Crystal	Symmetry	System	Method	Remark	Result
C8H2F4O4	C2/m	at 4.5 GPa	DD-RSH-CAM	-	calculated energy band gap 7.21 eV
Ga8Si3GeO4	C2, #5	(100)-plane biaxial strain: -1.5%	optPBE-vdW	-	electronic DOS in a window of about ±0.4 eV centered on the Fermi energy 0.101 states/eV per atom
Fe3Ir2Pt4Ni3	P2/m	on the lattice of Fe3Co2Pt4Ni3	HSE06	-	electronic DOS in a window of about ±0.4 eV centered on the Fermi energy 0.267 states/eV per atom; degree of spin polarisation around EF -9.43 %; largest atomic spin magnetic moment 3.614 μ_B
ordered MoSe0.75Te1.25	-	2D sheet	r2SCAN	-	average distance from each atom to its closest neighbor 2.631 Å; distance between the outermost atomic planes 3.934 Å; lattice parameter a 3.401 Å; unit cell dimension b 12.48 Å; avg. NN distance at the Mo site (6 neighbors) 2.692 Å
Ni2Ag2Sn3	Amm2, #38	-	PBEsol	-	bulk modulus K 90 GPa
MgCuAgZn6	Cm	+1.5% biaxial strain in the (010) plane, other dimensions held	HSE06	-	calculated energy band gap 0.00 eV
Ag8Ge	I4/mmm, #139	-	mBEEF	-	ΔHf 0.04 eV per atom
Pd5Zn	P4/mmm, #123	-	PET-OMAD-S (machine-learned potential)	without LO-TO splitting	top zone-centre optical mode 235 cm-1
PbZn7O8	P3m1	+1.5% biaxial strain in the (0001) plane	HSE06	-	calculated energy band gap 2.28 eV
C2Br3N	P21/c, #14	at 1.5 GPa	r2SCAN+D3(BJ)	-	mass per unit volume 3.352 g/cm³; average distance from each atom to its closest neighbor 1.596 Å; average distance from the Br site to its first coordination shell 1.943 Å
Zr4TiTaN6	Amm2, #38	-	TM	doubtful: it includes the strain energy of another functional's geometry	ΔHf -1.69 eV per atom
OsCl4	Cmmm, #65	(001)-plane biaxial strain: +1%	BEEF-vdW	-	largest atomic spin magnetic moment 1.364 μ_B; strain energy per atom -0.007 meV atom⁻¹; mean in-plane stress σ∥ (positive = tensile) 0.249 GPa